Computed values

The neutral Sr_Sn defect in tetragonal SrAg₂Sn₂ intermetallic [#139] (25 atoms per supercell, pure elements as reference) was studied in DFT-PBE, where its energy of formation equals 0.55 eV.
A neutral F interstitial in In3GaAl2N6 [P3m1] (36-atom cell, from the pure elements) was studied in SevenNet-l3i5 (machine-learned potential), where its energy of formation equals -1.66 eV.
Within AM05, the neutral Sn_Si defect (next to 4 Si) in cubic ordered Sn₀.₁₂₅Si₀.₈₇₅ [#215] (32-atom cell, Sn-rich growth conditions) (remark: doubtful: it includes the strain energy of another functional's geometry) is found to have an energy of formation of 0.44 eV.
The neutral Ge_Te defect in monoclinic ordered GeS₀.₅Te₀.₅ [#6] (32 atoms per supercell, pure elements as reference) was studied in DFT (LDA) (remark: doubtful), where its energy of formation equals 1.02 eV.
The neutral V_O defect (site 1 of 6) in orthorhombic ordered Hf₀.₇₅Zr₀.₂₅O₂ [#38] (24 atoms per supercell, pure elements as reference) was studied in DFT-PBEsol (remark: doubtful: it includes the strain energy of another functional's geometry), where its energy of formation equals 6.25 eV.
The neutral Ti_Zr defect in orthorhombic ordered Zr₀.₅Ti₀.₅O₂ [#30] (24 atoms per supercell, pure elements as reference) was studied in DFT-r2SCAN (remark: doubtful: it includes the strain energy of another functional's geometry), where its energy of formation equals 1.30 eV.
Within PBE+D3(BJ), a neutral S vacancy (site 4 of 4) in MoSSe [P3m1] (36-atom cell, from the pure elements) is found to have an energy of formation of 3.42 eV.
A neutral Al vacancy (site 2 of 3) in ScAl3O6 [R3] (40-atom cell, from the pure elements) was studied in r2SCAN+D3(BJ)-ATM, where its energy of formation equals 12.78 eV.
Within PET-OMat-S (machine-learned potential), the neutral Sᵢ defect in tetragonal S1 Si1 Zr1 [#129] (24 atoms per supercell, pure elements as reference) is found to have an energy of formation of 4.62 eV.
Within PBE+D3(BJ), a neutral Se vacancy in MnBi2Se2Te2 [R-3m] (28-atom cell, from the pure elements) is found to have an energy of formation of 2.59 eV.
The neutral V_In defect (site 2 of 5) in trigonal indium aluminum nitride In₅AlN₆ [#156] (36 atoms per supercell, pure elements as reference) was studied in DFT-PBE, where its energy of formation equals 6.00 eV.
Within rSCAN, the neutral V_Si defect (next to 4 Si) in cubic ordered Si₀.₈₇₅Ge₀.₁₂₅ [#215] (32-atom cell, Ge-rich growth conditions) (remark: doubtful: it includes the strain energy of another functional's geometry) is found to have an energy of formation of 4.01 eV.
Within DFT (LDA), the neutral V_Sb defect (site 2 of 2) in rhombohedral Ni1 O3 Sb1 [#146] (40 atoms per supercell, pure elements as reference) (remark: doubtful: it includes the strain energy of another functional's geometry) is found to have an energy of formation of 3.09 eV.
Within DFT-r2SCAN, the neutral V_O defect in rhombohedral O3 S3 Sc4 [#155] (30 atoms per supercell, pure elements as reference) is found to have an energy of formation of 6.60 eV.
The neutral Laᵢ defect in rock salt LaSe [#225] (32-atom cell, Se-rich growth conditions) was studied in DFT-r2SCAN, where its energy of formation equals 9.74 eV.
The neutral V_Zn defect (site 3 of 3) in monoclinic magnesium cadmium zinc oxide MgCd₃Zn₄O₈ [#8] (32 atoms per supercell, pure elements as reference) was studied in DFT-PBEsol, where its energy of formation equals 5.70 eV.
The neutral Mo_Ti defect in monoclinic hafnium titanium molybdenum silicide HfTiMo₂Si₄ [#12] (32 atoms per supercell, pure elements as reference) was studied in DFT-r2SCAN, where its energy of formation equals 0.98 eV.
The neutral Si_Sn defect (next to 3 Ge and 1 Si) in trigonal ordered Sn₀.₅Ge₀.₂₅Si₀.₂₅ [#156] (32 atoms per supercell, pure elements as reference) was studied in MACE-MPA-0 (machine-learned potential), where its energy of formation equals 0.17 eV.
Within r2SCAN+rVV10, a neutral Bi vacancy (site 1 of 2) in Bi2TiWO8 [C2] (24-atom cell, from the pure elements) (remark: doubtful: it includes the strain energy of another functional's geometry) is found to have an energy of formation of 7.29 eV.
The neutral I_Sn defect in tetragonal Br1 Cs2 I5 Sn1 [#107] (36 atoms per supercell, pure elements as reference) was studied in DFT-r2SCAN, where its energy of formation equals 3.67 eV.
A neutral Al interstitial in Al2NP [R3m] (28-atom cell, from the pure elements) was studied in DFT-PBEsol, where its energy of formation equals 1.77 eV.
A neutral C vacancy in Zr3CN [R3c] (30-atom cell, from the pure elements) was studied in DFT (LDA) (remark: doubtful: it includes the strain energy of another functional's geometry), where its energy of formation equals 1.72 eV.
Within DFT-PBEsol, a neutral O vacancy in Na2MoO4 [Fd-3m] (28-atom cell, from the pure elements) is found to have an energy of formation of 5.16 eV.
The neutral V_Ge defect (next to 3 Ge and 1 Sn) in rhombohedral ordered Sn₀.₂₅Ge₀.₇₅ [#160] (28-atom cell, Ge-rich growth conditions) was studied in DFT-PBE (remark: doubtful: it includes the strain energy of another functional's geometry), where its energy of formation equals 0.89 eV.